First-principles data

CH3CH(CH3)OH(ads) → CH3CH(CH2)OH(ads) + H(ads) on Ru(0001) at a F precoverage of 11.8 nm⁻², periodic surface cell of 1.02 square nanometres
functional: harmonic transition-state theory on optB88-vdW//rev-vdW-DF2
remark: the same calculation in rev-vdW-DF2 missed its lab check on clean surfaces' barriers; the barrier may be too high, as the path starts above the reactants' lowest state; may be too fast, as any rise to the separated fragments isn't counted
decadic logarithm of the forward rate coefficient in s⁻¹ at 200 °C: -3.5
decadic logarithm of the forward rate coefficient in s⁻¹ at 300 °C: -0.8
decadic logarithm of the forward rate coefficient in s⁻¹ at 400 °C: 1.1

splitting of surface-bound OH into adsorbed hydrogen and oxygen atoms on Co/Si-terminated CoSi2(110)
functional: harmonic transition-state theory on optB88-vdW//rev-vdW-DF2
remark: the same calculation in rev-vdW-DF2 missed its lab check on barriers
decadic logarithm of the forward rate coefficient in s⁻¹ at 200 °C: 5.2
decadic logarithm of the forward rate coefficient in s⁻¹ at 300 °C: 6.5
decadic logarithm of the forward rate coefficient in s⁻¹ at 400 °C: 7.5
common logarithm of the rate constant of the back reaction in s⁻¹ per site, at 300 °C and unit coverages: 1.0

reaction Ni(Me-amd)2* → Ni(CH3NC(CH3)NCH2)(Me-amd)* + H* on Ni/Si-terminated NiSi(111) precovered with 2.6 H per nm², 1.54 nm² cell, Me-amd: N,N'-dimethylacetamidinate
functional: harmonic transition-state theory on r2SCAN+rVV10//rev-vdW-DF2
remark: the same calculation in rev-vdW-DF2 missed its lab check on clean surfaces' barriers; may be too fast, as any rise to the separated fragments isn't counted
decadic logarithm of the forward rate coefficient in s⁻¹ at 200 °C: 3.9
decadic logarithm of the forward rate coefficient in s⁻¹ at 300 °C: 5.5
decadic logarithm of the forward rate coefficient in s⁻¹ at 400 °C: 6.6
decadic logarithm of the reactive sticking coefficient at 300 °C in the absence of blocking by the layer: 0.0

dissociation of adsorbed RuF5 into adsorbed RuF4 and F on the H-covered, Al-terminated RuAl(100) surface (14.9 H nm⁻²), periodic surface cell of 1.07 square nanometres
functional: harmonic transition-state theory on RPBE//rev-vdW-DF2
remark: the layer rearranges into a higher form than its reference, and a lower one may exist; may be too fast, as any rise to the separated fragments isn't counted
decadic logarithm of the forward rate coefficient in s⁻¹ at 200 °C: 8.5
decadic logarithm of the forward rate coefficient in s⁻¹ at 300 °C: 9.4
decadic logarithm of the forward rate coefficient in s⁻¹ at 400 °C: 10.1

reaction Cu(hfac)(cod)* → Cu(cyclo[CH2CH2CHCHCH2CHCHCH])(hfac)* + H* on Al/Cu-terminated θ-CuAl2(101), cod: 1,5-cyclooctadiene, hfac: hexafluoroacetylacetonate
functional: harmonic transition-state theory on optB88-vdW//rev-vdW-DF2
remark: the same calculation in rev-vdW-DF2 missed its lab check on barriers; it probably has a faster way to split; further bonds break past the saddle
decadic logarithm of the forward rate coefficient in s⁻¹ at 200 °C: 1.6
decadic logarithm of the forward rate coefficient in s⁻¹ at 300 °C: 3.6
decadic logarithm of the forward rate coefficient in s⁻¹ at 400 °C: 5.0
log10 γ at 300 °C, γ = reaction probability per gas-surface collision: 0.0

reaction Ir(EtCp)(cod)* → Ir(cod)* + (EtCp)* on Ir(211) precovered with 7.7 CO per nm², 1.82 nm² cell, cod: 1,5-cyclooctadiene
functional: harmonic transition-state theory on rev-vdW-DF2
remark: this method missed its lab check on clean surfaces' barriers; DFT didn't follow the whole path; may be too fast, as any rise to the separated fragments isn't counted
decadic logarithm of the forward rate coefficient in s⁻¹ at 200 °C: 2.5
decadic logarithm of the forward rate coefficient in s⁻¹ at 300 °C: 4.3
decadic logarithm of the forward rate coefficient in s⁻¹ at 400 °C: 5.6

AlH2(CH2CHCH2)* → AlH2* + CH2CHCH2* on Al-terminated NiAl(100)
functional: harmonic transition-state theory on optB88-vdW//rev-vdW-DF2
remark: the same calculation in rev-vdW-DF2 missed its lab check on barriers; the saddle has no imaginary mode on a rigid slab; the barrier may be too low, as DFT didn't follow the whole path
decadic logarithm of the forward rate coefficient in s⁻¹ at 200 °C: 10.7
decadic logarithm of the forward rate coefficient in s⁻¹ at 300 °C: 11.1
decadic logarithm of the forward rate coefficient in s⁻¹ at 400 °C: 11.4
common logarithm of the rate constant of the back reaction in s⁻¹ per site, at 300 °C and unit coverages: 5.8
log10 γ at 300 °C, γ = reaction probability per gas-surface collision: 0.0

cleavage of RuCl4* into RuCl3* and Cl* on CsCl-structured RuSi(110) with Ru/Si termination and 6.2 preadsorbed Cl per nm², periodic surface cell of 0.97 square nanometres
functional: harmonic transition-state theory on rev-vdW-DF2
remark: this method missed its lab check on clean surfaces' barriers; the surface itself rearranges; the layer rearranges into a higher form than its reference, and a lower one may exist; an adsorbed state may be short-lived; the saddle has no imaginary mode on a rigid slab; the search may have missed a lower arrangement of the layer; may be too fast, as any rise to the separated fragments isn't counted
decadic logarithm of the forward rate coefficient in s⁻¹ at 200 °C: 11.2
decadic logarithm of the forward rate coefficient in s⁻¹ at 300 °C: 11.5
decadic logarithm of the forward rate coefficient in s⁻¹ at 400 °C: 11.7

the reaction Rh(acac)(CO)2* → Rh(acac)(CO)* + CO* on Rh(111) precovered with 7.6 CO per nm², 1.57 nm² cell, acac: acetylacetonate
functional: harmonic transition-state theory on optB88-vdW//rev-vdW-DF2
remark: the same calculation in rev-vdW-DF2 missed its lab check on clean surfaces' barriers; may be too fast, as any rise to the separated fragments isn't counted
decadic logarithm of the forward rate coefficient in s⁻¹ at 200 °C: 10.1
decadic logarithm of the forward rate coefficient in s⁻¹ at 300 °C: 10.7
decadic logarithm of the forward rate coefficient in s⁻¹ at 400 °C: 11.1
decadic logarithm of the reactive sticking coefficient at 300 °C in the absence of blocking by the layer: 0.0

step MoOF4* + B* → MoOF3* + BF* on Mo(110) with a preadsorbed B coverage of 23.2 nm⁻², periodic surface cell of 1.12 square nanometres
functional: harmonic transition-state theory on RPBE//rev-vdW-DF2
remark: the barrier may be too high, as the path starts above the reactants' lowest state; the barrier may be too low, as DFT didn't follow the whole path; DFT didn't follow the whole path; may be too fast, as any rise to the separated fragments isn't counted
200 °C forward rate constant per site at unit coverages, log10(k/s⁻¹): 5.9
300 °C forward rate constant per site at unit coverages, log10(k/s⁻¹): 7.1
400 °C forward rate constant per site at unit coverages, log10(k/s⁻¹): 8.0

reaction Sc(Me-amd)Cp2* + H* → ScCp2* + HMe-amd* on Al/Sc-terminated Al3Sc(111) precovered with 6.9 H per nm², 2.03 nm² cell, HMe-amd: N,N'-dimethylacetamidine, Me-amd: N,N'-dimethylacetamidinate
functional: harmonic transition-state theory on r2SCAN+rVV10//rev-vdW-DF2
remark: the same calculation in rev-vdW-DF2 missed its lab check on clean surfaces' barriers; the layer rearranges into a higher form than its reference, and a lower one may exist; the search may have missed a lower arrangement of the layer; only an estimate, as no saddle converged; may be too fast, as any rise to the separated fragments isn't counted
200 °C forward rate constant per site at unit coverages, log10(k/s⁻¹): -16.3
300 °C forward rate constant per site at unit coverages, log10(k/s⁻¹): -11.4
400 °C forward rate constant per site at unit coverages, log10(k/s⁻¹): -8.0

the reaction SiHCl3* → SiHCl2* + Cl* on Si-terminated Mo3Si(110) precovered with 7.4 Br per nm², 1.35 nm² cell
functional: harmonic transition-state theory on r2SCAN+rVV10//rev-vdW-DF2
remark: the same calculation in rev-vdW-DF2 missed its lab check on clean surfaces' barriers; the barrier may be too high, as the path starts above the reactants' lowest state; the layer rearranges into a higher form than its reference, and a lower one may exist; a lower path may have been missed
decadic logarithm of the forward rate coefficient in s⁻¹ at 200 °C: -14.6
decadic logarithm of the forward rate coefficient in s⁻¹ at 300 °C: -10.1
decadic logarithm of the forward rate coefficient in s⁻¹ at 400 °C: -6.9
decadic logarithm of the reactive sticking coefficient at 300 °C in the absence of blocking by the layer: -23.4